Relaxed structures from a DFT study of the perfect screw dislocation in AlAs (F-43m)

They can include metastable forms and reference structures, such as a clean host or a free molecule. Learned potentials proposed many of the starting structures, and made any amorphous part.

A clean dipole's atoms and cell (144 Al and 144 As atoms), relaxed in r2SCAN:
288
Lattice="21.5123 -19.6935 1.811 20.4351 19.6935 -1.8658 0 0 8.0323" pbc="T T T"
Al 28.65 10.278 -0.894
As 12.332 9.355 -0.847
Al 26.293 7.063 -0.68
Al 14.688 10.05 -0.654
As 23.985 6.194 -0.575
Al 19.313 6.929 -0.557
As 26.308 9.526 -0.618
As 14.728 12.465 -0.567
As 19.309 9.392 -0.508
Al 21.623 10.263 -0.485
As 21.589 12.718 -0.31
Al 16.979 13.44 -0.33
Al 23.893 13.607 -0.305
As 16.947 15.894 0.014
Al 19.177 16.805 0.158
As 23.556 15.985 0.256
As 1.925 -0.404 0.42
Al 39.199 0.353 0.417
As 36.896 -0.527 0.528
Al 4.184 0.585 0.574
As 10.973 -3.747 0.682
Al 8.633 -2.899 0.733
As 4.146 3.023 0.663
Al 10.629 -6.202 0.773
As 8.771 -0.408 0.783
Al 34.481 3.603 0.754
Al 6.48 3.782 0.786
As 34.483 6.067 0.816
As 6.481 6.236 0.774
Al 31.465 -6.153 0.936
Al 11.102 0.381 0.938
Al 8.81 7.013 0.909
As 8.271 -6.955 0.959
As 11.147 2.849 0.982
As 32.143 2.884 1.029
As 31.533 -3.69 1.136
Al 32.113 0.436 1.089
Al 29.796 6.972 1.086
As 29.795 9.423 1.09
Al 11.14 10.185 1.123
Al 13.487 3.596 1.248
As 13.5 6.064 1.202
Al 27.466 3.782 1.305
As 27.456 6.234 1.299
As 29.784 -0.276 1.372
As 18.182 2.797 1.447
Al 15.829 6.869 1.37
Al 22.815 7.01 1.441
As 15.833 9.327 1.404
Al 25.14 10.367 1.428
As 15.879 -0.555 1.474
As 25.167 2.915 1.457
Al 20.501 3.67 1.492
As 20.498 6.136 1.451
As 22.824 9.479 1.498
Al 18.145 10.188 1.515
Al 18.21 0.334 1.582
Al 25.223 0.452 1.59
As 25.171 12.841 1.605
As 22.917 -0.395 1.655
As 18.121 12.647 1.683
Al 5.251 -2.586 1.754
Al 20.421 13.538 1.754
As 27.534 -3.69 1.871
Al 23.088 -2.845 1.906
As 20.802 -3.717 1.957
Al 20.926 -6.167 2.24
Al 16.142 -2.94 2.167
Al 29.651 -2.584 2.229
As 20.252 15.975 2.174
As 18.633 -7.045 2.301
As 25.587 -6.933 2.326
Al 22.527 16.871 2.321
As 18.726 -16.884 2.439
Al 21.035 -16.016 2.411
As 23.313 -10.225 2.426
Al 18.667 -9.506 2.425
Al 27.9 -6.079 2.367
As 40.4 -0.459 2.372
Al 0.749 0.422 2.442
As 21.021 -13.555 2.462
Al 16.371 -12.826 2.53
Al 23.327 -12.681 2.474
As 16.364 -10.369 2.518
Al 25.631 -9.387 2.473
As 30.312 -10.218 2.648
Al 14.012 -6.355 2.645
As 5.298 -0.268 2.59
Al 35.628 0.278 2.613
Al 37.967 3.604 2.602
As 35.03 -3.939 2.687
As 7.294 -3.643 2.696
As 35.645 2.755 2.719
Al 11.693 -9.535 2.769
As 11.691 -7.086 2.778
Al 11.887 -2.877 2.805
Al 7.612 0.49 2.754
As 7.649 2.946 2.805
As 32.645 -7.059 2.95
As 9.987 6.171 2.946
Al 33.31 6.885 2.861
Al 7.078 -6.089 2.978
As 33.276 -0.463 3.037
As 12.28 -0.442 2.983
Al 9.98 3.706 2.963
Al 34.986 -6.362 3.132
Al 32.859 -2.917 3.067
Al 30.973 3.707 3.073
As 30.971 6.156 3.067
Al 28.629 10.268 3.119
As 14.042 -3.937 3.179
Al 12.328 6.911 3.177
As 12.316 9.377 3.17
As 14.665 2.755 3.303
As 28.625 3.013 3.306
Al 26.292 7.051 3.336
Al 14.651 0.284 3.383
Al 28.673 0.58 3.401
Al 17 3.59 3.432
As 17.014 6.049 3.378
As 23.98 6.197 3.439
As 26.294 9.514 3.398
Al 14.629 10.199 3.365
As 21.686 2.879 3.51
Al 23.998 3.735 3.464
Al 19.327 6.928 3.46
As 19.336 9.392 3.509
Al 21.648 10.275 3.532
As 14.587 12.691 3.457
As 19.434 -0.45 3.626
As 26.401 -0.374 3.599
Al 21.737 0.422 3.638
Al 37.114 -2.948 3.734
As 21.643 12.739 3.707
Al 16.911 13.473 3.686
Al 23.948 13.655 3.71
Al 26.476 -2.848 3.898
As 24.18 -3.669 3.987
Al 19.71 -2.884 3.963
As 16.672 15.918 3.992
As 17.479 -3.792 4.067
As 23.794 16.073 4.237
Al 18.984 16.796 4.15
As 22.085 -6.972 4.282
Al 17.5 -6.254 4.319
Al 24.391 -6.111 4.286
As 22.215 -16.81 4.405
As 19.825 -10.299 4.446
Al 22.132 -9.429 4.416
As 1.892 -0.378 4.449
Al 39.176 0.326 4.415
Al 24.506 -15.904 4.482
As 17.526 -13.619 4.539
As 24.507 -13.45 4.495
Al 19.841 -12.764 4.472
As 26.837 -10.167 4.507
As 15.259 -7.236 4.523
As 29.194 -6.845 4.459
As 36.855 -0.573 4.51
Al 26.835 -12.633 4.575
Al 15.222 -9.652 4.574
Al 29.168 -9.332 4.614
Al 4.164 0.521 4.584
As 12.875 -10.357 4.742
As 10.626 -3.715 4.711
Al 8.392 -2.797 4.719
As 4.158 2.975 4.675
Al 10.54 -6.191 4.789
Al 29.838 -2.61 4.826
As 8.742 -0.352 4.796
Al 34.494 3.615 4.779
Al 6.485 3.762 4.8
As 34.489 6.075 4.842
As 6.484 6.223 4.79
Al 8.812 7.012 4.922
As 8.211 -6.967 4.966
Al 31.569 -6.154 4.951
Al 11.094 0.395 4.959
As 11.139 2.859 5.004
As 32.163 2.891 5.045
Al 32.152 0.442 5.089
Al 29.796 6.979 5.102
As 29.798 9.434 5.098
As 32.019 -3.734 5.235
As 13.5 6.064 5.214
Al 11.144 10.198 5.158
Al 13.484 3.596 5.266
Al 27.462 3.785 5.339
As 27.457 6.238 5.323
As 29.834 -0.229 5.39
Al 15.829 6.87 5.352
As 15.836 9.328 5.351
Al 25.141 10.368 5.448
As 15.922 -0.515 5.465
As 18.195 2.816 5.467
As 25.16 2.92 5.471
Al 20.512 3.678 5.509
As 20.503 6.141 5.474
Al 22.819 7.011 5.461
As 22.826 9.48 5.523
Al 18.144 10.192 5.512
Al 18.237 0.36 5.594
Al 25.211 0.458 5.58
As 25.175 12.843 5.637
As 14.072 -3.946 5.708
As 22.904 -0.394 5.67
As 18.123 12.652 5.656
Al 20.422 13.537 5.741
As 27.804 -3.603 5.895
As 20.759 -3.715 6.044
Al 16.262 -2.918 5.977
Al 23.036 -2.843 5.971
As 20.213 15.975 6.093
Al 22.498 16.819 6.244
As 25.616 -6.906 6.327
Al 20.925 -6.165 6.275
As 18.714 -16.903 6.441
Al 21.028 -16.03 6.422
As 23.321 -10.213 6.435
As 18.632 -7.037 6.358
Al 14.03 -6.337 6.439
Al 27.932 -6.033 6.365
As 40.365 -0.46 6.39
As 21.021 -13.563 6.471
Al 23.324 -12.67 6.488
Al 18.665 -9.499 6.459
Al 25.643 -9.367 6.482
Al 0.728 0.412 6.482
Al 16.374 -12.817 6.583
As 16.365 -10.36 6.605
Al 11.968 -2.892 6.603
As 5.333 -0.193 6.602
Al 35.654 0.257 6.638
Al 37.978 3.581 6.617
As 30.316 -10.215 6.669
As 11.71 -7.065 6.744
As 35.655 2.739 6.735
Al 11.697 -9.522 6.767
As 7.427 -3.683 6.766
Al 7.642 0.518 6.799
As 7.66 2.966 6.836
Al 33.311 6.902 6.876
As 32.658 -7.037 7.022
Al 7.093 -6.11 7.022
As 12.298 -0.465 6.984
Al 9.985 3.72 6.986
As 9.986 6.177 6.964
As 33.295 -0.433 7.074
Al 30.972 3.703 7.082
As 30.972 6.157 7.081
Al 5.316 -2.556 7.214
Al 12.327 6.901 7.192
Al 32.943 -2.856 7.346
As 14.667 2.743 7.318
As 28.636 2.962 7.317
Al 34.99 -6.315 7.371
Al 14.665 0.262 7.389
Al 28.65 0.509 7.413
Al 16.993 3.602 7.447
As 16.992 6.072 7.395
As 21.681 2.871 7.53
Al 23.995 3.727 7.485
As 19.416 -0.455 7.647
As 26.367 -0.349 7.601
Al 21.733 0.412 7.66
Al 26.545 -2.794 7.828
As 24.259 -3.662 7.958
Al 19.547 -2.895 8.006
Al 37.227 -2.92 7.961
As 17.223 -3.762 8.127
As 35.032 -3.942 8.198
As 22.113 -6.973 8.296
Al 17.439 -6.215 8.338
Al 24.418 -6.106 8.295
As 22.202 -16.817 8.423
Al 22.147 -9.429 8.432
Al 24.499 -15.917 8.48
As 24.498 -13.462 8.502
Al 19.851 -12.772 8.485
As 19.844 -10.308 8.458
As 26.817 -10.181 8.521
As 15.123 -7 8.545
As 29.134 -6.88 8.472
As 17.547 -13.651 8.553
Al 26.825 -12.644 8.584
Al 15.165 -9.496 8.594
Al 29.144 -9.354 8.629
As 12.861 -10.329 8.758
